## beta-gallia, S–vacancy complex (S(O)–v(Ga)), most stable configuration of each charge state
HSE results
remark: not checked against measurements
P_min (q = -3, EF at VBM), lowest principal value of the elastic dipole tensor Pij (P > 0 for expansion): -4.1 eV
intermediate principal value of the force dipole tensor (elastic dipole, positive for dilation of the crystal) in the -3 charge state, EF at the valence band top: 11.0 eV
P1 in the -3 charge state for EF = Ev (elastic dipole principal values ordered P1 ≥ P2 ≥ P3, positive for dilatation of the crystal): 20.9 eV

## θ-TaN in P-6m2, W on Ta's site next to a vacancy of Ta, in the lowest form on its migration path
r²SCAN results
remark: a rival form or path lies close; not checked against measurements
P_min, lowest principal value of the elastic dipole tensor Pij (P > 0 for expansion): -22.9 eV
intermediate principal elastic dipole component (sign convention: positive = expansive): -7.5 eV
largest principal value of the elastic dipole tensor (positive for lattice expansion): -6.6 eV

## zinc-blende GaAs in F-43m, Si on Ga's site next to interstitial H, in its lowest form at each charge
DD-r²SCAN results
remark: the pair may not be bound
P_min (q = +2, EF at VBM), lowest principal value of the elastic dipole tensor Pij (P > 0 for expansion): 4.2 eV
intermediate principal value of the force dipole tensor (elastic dipole, positive for dilation of the crystal) in the +2 charge state, EF at the valence band top: 4.4 eV
P1 in the +2 charge state for EF = Ev (elastic dipole principal values ordered P1 ≥ P2 ≥ P3, positive for dilatation of the crystal): 8.6 eV

## monoclinic zirconium oxide, Ga–Nb complex (Ga(Zr)–Nb(Zr)), most stable configuration of each charge state
r²SCAN results
remark: the pair may not be bound; the supercell may bias an open shell's anisotropy; not checked against measurements
P_min (q = -2, EF at VBM), lowest principal value of the elastic dipole tensor Pij (P > 0 for expansion): -10.0 eV
intermediate principal value of the force dipole tensor (elastic dipole, positive for dilation of the crystal) in the -2 charge state, EF at the valence band top: -0.6 eV
P1 in the -2 charge state for EF = Ev (elastic dipole principal values ordered P1 ≥ P2 ≥ P3, positive for dilatation of the crystal): 3.8 eV

## zinc-blende ZnS in F-43m, #216, Al–H complex (Al(Zn)–Hᵢ), most stable configuration of each charge state
DD-r²SCAN results
remark: the pair may not be bound; not checked against measurements
P_min (q = +2, EF at VBM), lowest principal value of the elastic dipole tensor Pij (P > 0 for expansion): 7.9 eV
intermediate principal value of the force dipole tensor (elastic dipole, positive for dilation of the crystal) in the +2 charge state, EF at the valence band top: 8.4 eV
P1 in the +2 charge state for EF = Ev (elastic dipole principal values ordered P1 ≥ P2 ≥ P3, positive for dilatation of the crystal): 11.3 eV

## ZB indium(III) phosphide, Cr-for-In substitution (Cr(In)), most stable configuration of each charge state
HSE results
lowest principal elastic dipole moment at charge 0 (positive sign: defect expands the lattice): -6.8 eV
intermediate eigenvalue of the elastic dipole tensor in charge state 0 (positive for lattice expansion): -6.4 eV
P1 in the 0 charge state (elastic dipole principal values ordered P1 ≥ P2 ≥ P3, positive for dilatation of the crystal): -1.2 eV

## zircon-type hafnium orthosilicate, interstitial Ni atom (Niᵢ), lowest-energy state along the hop path
GGA-PBEsol results
remark: not checked against measurements
lowest principal elastic dipole moment at charge 0 (positive sign: defect expands the lattice): 5.4 eV
intermediate eigenvalue of the elastic dipole tensor in charge state 0 (positive for lattice expansion): 11.1 eV
P1 in the 0 charge state (elastic dipole principal values ordered P1 ≥ P2 ≥ P3, positive for dilatation of the crystal): 11.1 eV

## zinc-blende gallium(III) phosphide, Re-for-Ga substitution (Re(Ga)), most stable configuration of each charge state
DD-r²SCAN results
remark: not checked against measurements
P_min (q = -1, EF at VBM), lowest principal value of the elastic dipole tensor Pij (P > 0 for expansion): -2.2 eV
intermediate principal value of the force dipole tensor (elastic dipole, positive for dilation of the crystal) in the -1 charge state, EF at the valence band top: -2.2 eV
P1 in the -1 charge state for EF = Ev (elastic dipole principal values ordered P1 ≥ P2 ≥ P3, positive for dilatation of the crystal): 1.7 eV

## zinc-blende carborundum, Sc-for-Si substitution (Sc(Si)), most stable configuration of each charge state
r²SCAN results
remark: the spin is unsure; not checked against measurements
P_min (q = +1, EF at VBM), lowest principal value of the elastic dipole tensor Pij (P > 0 for expansion): 12.6 eV
intermediate principal value of the force dipole tensor (elastic dipole, positive for dilation of the crystal) in the +1 charge state, EF at the valence band top: 13.0 eV
P1 in the +1 charge state for EF = Ev (elastic dipole principal values ordered P1 ≥ P2 ≥ P3, positive for dilatation of the crystal): 14.0 eV

## rutile SnO2 in P42/mnm, Ir on Sn's site, in its lowest form at each charge
r²SCAN results
remark: the supercell may bias an open shell's anisotropy; not checked against measurements
P_min (q = +1, EF at VBM), lowest principal value of the elastic dipole tensor Pij (P > 0 for expansion): -8.1 eV
intermediate principal value of the force dipole tensor (elastic dipole, positive for dilation of the crystal) in the +1 charge state, EF at the valence band top: -5.3 eV
P1 in the +1 charge state for EF = Ev (elastic dipole principal values ordered P1 ≥ P2 ≥ P3, positive for dilatation of the crystal): -4.0 eV

## hafnium dioxide in Pca2₁, #29, La–N complex (La(Hf)–N(O)), most stable configuration of each charge state
HSE results
remark: not checked against measurements
lowest principal elastic dipole moment at charge 0 (positive sign: defect expands the lattice): 13.8 eV
intermediate eigenvalue of the elastic dipole tensor in charge state 0 (positive for lattice expansion): 15.9 eV
P1 in the 0 charge state (elastic dipole principal values ordered P1 ≥ P2 ≥ P3, positive for dilatation of the crystal): 29.1 eV

## hafnium zirconate in Pc, #7, La–N complex (La(Hf)–N(O)), ordered alloy, ground-state structure in each charge state
HSE results
remark: not checked against measurements
P_min (q = +2, EF at VBM), lowest principal value of the elastic dipole tensor Pij (P > 0 for expansion): 16.6 eV
intermediate principal value of the force dipole tensor (elastic dipole, positive for dilation of the crystal) in the +2 charge state, EF at the valence band top: 22.9 eV
P1 in the +2 charge state for EF = Ev (elastic dipole principal values ordered P1 ≥ P2 ≥ P3, positive for dilatation of the crystal): 31.0 eV

## wurtzite aluminium nitride, Zr–N complex (Zr(Al)–Nᵢ), most stable configuration of each charge state
HSE results
remark: not checked against measurements
lowest principal elastic dipole moment at charge 0 (positive sign: defect expands the lattice): 12.1 eV
intermediate eigenvalue of the elastic dipole tensor in charge state 0 (positive for lattice expansion): 29.1 eV
P1 in the 0 charge state (elastic dipole principal values ordered P1 ≥ P2 ≥ P3, positive for dilatation of the crystal): 29.8 eV

## cubic Y2O3 in Ia-3, Co on Y's site, in its lowest form at each charge
r²SCAN results
remark: the supercell may bias an open shell's anisotropy; not checked against measurements
P_min (q = -2, EF at VBM), lowest principal value of the elastic dipole tensor Pij (P > 0 for expansion): -0.3 eV
intermediate principal value of the force dipole tensor (elastic dipole, positive for dilation of the crystal) in the -2 charge state, EF at the valence band top: 2.1 eV
P1 in the -2 charge state for EF = Ev (elastic dipole principal values ordered P1 ≥ P2 ≥ P3, positive for dilatation of the crystal): 6.7 eV

## α-quartz GeO2 in P3121, interstitial vanadium (V, which isn't a vacancy), in the lowest form on its migration path
r²SCAN results
remark: a rival form or path lies close; the supercell may bias an open shell's anisotropy; not checked against measurements
P_min (q = +2, EF at VBM), lowest principal value of the elastic dipole tensor Pij (P > 0 for expansion): 0.4 eV
intermediate principal value of the force dipole tensor (elastic dipole, positive for dilation of the crystal) in the +2 charge state, EF at the valence band top: 2.9 eV
P1 in the +2 charge state for EF = Ev (elastic dipole principal values ordered P1 ≥ P2 ≥ P3, positive for dilatation of the crystal): 6.3 eV

## θ-aluminium oxide in C2/m, #12, Hf–N complex (Hf(Al)–N(O)), most stable configuration of each charge state
HSE results
remark: the supercell may bias an open shell's anisotropy; not checked against measurements
P_min (q = -1, EF at VBM), lowest principal value of the elastic dipole tensor Pij (P > 0 for expansion): 13.6 eV
intermediate principal value of the force dipole tensor (elastic dipole, positive for dilation of the crystal) in the -1 charge state, EF at the valence band top: 19.5 eV
P1 in the -1 charge state for EF = Ev (elastic dipole principal values ordered P1 ≥ P2 ≥ P3, positive for dilatation of the crystal): 20.9 eV

## diamond cubic elemental silicon, S–N complex (S(Si)–Nᵢ), most stable configuration of each charge state
DD-r²SCAN results
lowest principal elastic dipole moment at charge 0 (positive sign: defect expands the lattice): -0.3 eV
intermediate eigenvalue of the elastic dipole tensor in charge state 0 (positive for lattice expansion): 2.5 eV
P1 in the 0 charge state (elastic dipole principal values ordered P1 ≥ P2 ≥ P3, positive for dilatation of the crystal): 15.9 eV

## alpha-quartz silicon dioxide, C–S complex (C(Si)–S(O)), most stable configuration of each charge state
DD-r²SCAN results
remark: the supercell may bias an open shell's anisotropy; not checked against measurements
P_min (q = +1, EF at VBM), lowest principal value of the elastic dipole tensor Pij (P > 0 for expansion): -8.7 eV
intermediate principal value of the force dipole tensor (elastic dipole, positive for dilation of the crystal) in the +1 charge state, EF at the valence band top: -5.6 eV
P1 in the +1 charge state for EF = Ev (elastic dipole principal values ordered P1 ≥ P2 ≥ P3, positive for dilatation of the crystal): 13.6 eV

## wurtzite gallium(III) nitride, Be–P complex (Be(Ga)–P(N)), most stable configuration of each charge state
DD-r²SCAN results
remark: not checked against measurements
P_min (q = -1, EF at VBM), lowest principal value of the elastic dipole tensor Pij (P > 0 for expansion): 6.8 eV
intermediate principal value of the force dipole tensor (elastic dipole, positive for dilation of the crystal) in the -1 charge state, EF at the valence band top: 9.2 eV
P1 in the -1 charge state for EF = Ev (elastic dipole principal values ordered P1 ≥ P2 ≥ P3, positive for dilatation of the crystal): 11.9 eV

## beta-Si3N4 in P63/m, Al on Si's site next to Al on Si's site, in its lowest form at each charge
DD-r²SCAN results
remark: the pair may not be bound; not checked against measurements
P_min (q = -2, EF at VBM), lowest principal value of the elastic dipole tensor Pij (P > 0 for expansion): 12.7 eV
intermediate principal value of the force dipole tensor (elastic dipole, positive for dilation of the crystal) in the -2 charge state, EF at the valence band top: 15.3 eV
P1 in the -2 charge state for EF = Ev (elastic dipole principal values ordered P1 ≥ P2 ≥ P3, positive for dilatation of the crystal): 20.2 eV